First-principles data

According to r2SCAN, a-Ga2O3 with interstitial H (q = -1, H–Ga = 1.56 Å, nearest O at 2.47 Å from H) (remark: a learned potential made the glass; this method's wavenumbers just missed their lab check) has a highest harmonic vibrational frequency of H of 1949 cm-1 and a Bader net charge on hydrogen of -0.39 e.
At the r2SCAN level, H_O (one H on an O site) in amorphous InGaZnO4 (q = -1, H–Ga = 1.56 Å, nearest O at 2.62 Å from H) (remark: a learned potential made the glass; this method's wavenumbers just missed their lab check) shows a highest harmonic vibrational frequency of H of 1866 cm-1 and a Bader net charge on hydrogen of -0.44 e.
At the r2SCAN level, a single H trapped at an O vacancy in amorphous In–Zn–O with an In:Zn cation ratio of 5:1 (q = +1, H–In = 1.84 and 2.03 Å, nearest O at 2.88 Å from H) (remark: a learned potential made the glass; this method's wavenumbers just missed their lab check) shows a highest harmonic vibrational frequency of H of 1409 cm-1 and a Bader net charge on hydrogen of -0.43 e.
According to r2SCAN, an O vacancy holding one H in amorphous In-Ga-Zn oxide (In:Ga:Zn = 1:1:4) (charge +1, with H bonded to Zn at 1.64 Å, Zn at 1.73 Å, and 2.80 Å from the nearest O) (remark: a learned potential made the glass; this method's wavenumbers just missed their lab check) has a highest harmonic vibrational frequency of H of 1518 cm-1 and a Bader net charge on hydrogen of -0.43 e.
According to r2SCAN, hydrogen-occupied oxygen vacancy (one H) in a-In-Ga-Zn-O, metal atomic ratio In:Ga:Zn = 1:3:2 (charge: +1, H–Ga bond: 1.57 Å, H–Zn bond: 2.08 Å, nearest O to H: 2.53 Å) (remark: a learned potential made the glass; this method's wavenumbers just missed their lab check) has a highest harmonic vibrational frequency of H of 1829 cm-1 and a Bader net charge on hydrogen of -0.40 e.
According to r2SCAN, an O vacancy holding one H in amorphous In-Ga-Zn oxide (In:Ga:Zn = 10:1:1) (charge +1, with H bonded to In at 1.85 Å, In at 2.08 Å, and 2.56 Å from the nearest O) (remark: a learned potential made the glass; this method's wavenumbers just missed their lab check) has a highest harmonic vibrational frequency of H of 1432 cm-1 and a Bader net charge on hydrogen of -0.47 e.
According to r2SCAN, a single H trapped at an O vacancy in amorphous Ga–Zn–O with an Ga:Zn cation ratio of 1:1 (q = +1, H–Ga = 1.67 and 1.73 Å, nearest O at 2.60 Å from H) (remark: a learned potential made the glass; this method's wavenumbers just missed their lab check) has a highest harmonic vibrational frequency of H of 1619 cm-1 and a Bader net charge on hydrogen of -0.46 e.
At the r2SCAN level, an O vacancy holding one H in amorphous In-Ga-Zn oxide (In:Ga:Zn = 2:1:2) (charge +1, with H bonded to Ga at 1.54 Å, and 2.49 Å from the nearest O) (remark: a learned potential made the glass; this method's wavenumbers just missed their lab check) shows a highest harmonic vibrational frequency of H of 1991 cm-1 and a Bader net charge on hydrogen of -0.40 e.